Relaxed structures from a DFT study of these cases:
- rock-salt CaO with 2 Ba for Ca in 16 formula units; one quasi-random cell, stress-free
- rock-salt BaO; stress-free

They can include metastable forms, forms that only their symmetry keeps from distorting, and reference structures, such as a clean host or a free molecule. Many lattices were held, and may come from another functional. Learned potentials proposed many of the starting structures, and made any amorphous part.

A crystal, started in the rock salt structure (BaCa7O8), relaxed in PBEsol with the lattice free:
{"group": "Fmmm", "cell": {"a": 9.747, "b": 13.736, "c": 13.814}, "sites": [["Ba", "8h", 0, 0.1251, 0.5], ["Ca", "8h", 0, 0.1224, 0], ["Ca", "16j", 0.25, 0.25, 0.1282], ["Ca", "16m", 0, 0.125, 0.2473], ["Ca", "16n", 0.2424, 0, 0.1285], ["O", "8i", 0, 0, 0.1245], ["O", "8i", 0, 0, 0.3579], ["O", "16k", 0.25, 0.1254, 0.25], ["O", "16m", 0, 0.244, 0.1315], ["O", "16o", 0.236, 0.1248, 0]]}

A crystal, started in the rock salt structure (BaCa7O8), relaxed in r2SCAN+rVV10 with the lattice free:
{"group": "Fmmm", "cell": {"a": 9.776, "b": 13.776, "c": 13.857}, "sites": [["Ba", "8h", 0, 0.1252, 0.5], ["Ca", "8h", 0, 0.1224, 0], ["Ca", "16j", 0.25, 0.25, 0.1282], ["Ca", "16m", 0, 0.125, 0.2473], ["Ca", "16n", 0.2424, 0, 0.1285], ["O", "8i", 0, 0, 0.1244], ["O", "8i", 0, 0, 0.3576], ["O", "16k", 0.25, 0.1253, 0.25], ["O", "16m", 0, 0.2438, 0.1317], ["O", "16o", 0.2357, 0.1249, 0]]}

A crystal, started in the rock salt structure (BaCa7O8), relaxed in LDA with the lattice free:
{"group": "Fmmm", "cell": {"a": 9.632, "b": 13.568, "c": 13.653}, "sites": [["Ba", "8h", 0, 0.1244, 0.5], ["Ca", "8h", 0, 0.1225, 0], ["Ca", "16j", 0.25, 0.25, 0.1281], ["Ca", "16m", 0, 0.1251, 0.2472], ["Ca", "16n", 0.2422, 0, 0.1286], ["O", "8i", 0, 0, 0.1244], ["O", "8i", 0, 0, 0.3568], ["O", "16k", 0.25, 0.1254, 0.25], ["O", "16m", 0, 0.244, 0.1315], ["O", "16o", 0.2357, 0.1249, 0]]}
